Calculations on BiCs2O10SbSr4 (space group C2/m) with DFT-PBEsol yield a photon energy at which the absorption coefficient reaches 10 μm⁻¹ of 2.692 eV, an optical reflectivity at a wavelength of 589 nm of 15.33 %, a n(589 nm) of 2.286, an optical constant k at λ = 589 nm of 0.027, a n(193 nm) of 2.252 and an optical constant k at λ = 193 nm of 0.831.
With DFT-PBEsol, we obtain for ordered IrAsTe0.25Se0.75 (space group R3) a photon energy at which the absorption coefficient reaches 10 μm⁻¹ of 1.859 eV, an optical reflectivity at a wavelength of 589 nm of 50.33 %, a n(589 nm) of 5.677, an optical constant k at λ = 589 nm of 1.066, a n(193 nm) of 1.783 and an optical constant k at λ = 193 nm of 2.622.
Calculations on VS2H (space group R3m) with rev-vdW-DF2 yield a photon energy at which the absorption coefficient reaches 10 μm⁻¹ of 2.005 eV, an optical reflectivity at a wavelength of 589 nm of 51.90 %, a n(589 nm) of 5.966, an optical constant k at λ = 589 nm of 1.043, a n(193 nm) of 1.020 and an optical constant k at λ = 193 nm of 2.005.
Calculations on PtS3Si (space group C2/m) with r²SCAN+rVV10 yield a photon energy at which the absorption coefficient reaches 10 μm⁻¹ of 2.610 eV, an optical reflectivity at a wavelength of 589 nm of 26.68 %, a n(589 nm) of 3.136, an optical constant k at λ = 589 nm of 0.013, a n(193 nm) of 2.598 and an optical constant k at λ = 193 nm of 1.765.